Compound & System & Method & Remark & ¹¹⁵In NMR quadrupolar coupling parameter C_Q [MHz] \\
\hline
amorphous InGaZnO4 of low density (5.24 g/cm³) & In atom (bonded to 6 O; 3.83 Å from the defect) at an O vacancy holding two H (charge 0; as two H on metals; the missing O was bonded to 2 Ga and 1 Zn; nearest metals Ga at 1.9 Å, Zn at 2.1 Å, Ga at 2.2 Å, In at 3.4 Å and Ga at 3.7 Å) & HSE06 on r²SCAN geometries & such values missed their lab check, which had only other elements; a learned potential made the glass; the sign means little, as η is near 1 & 204 \\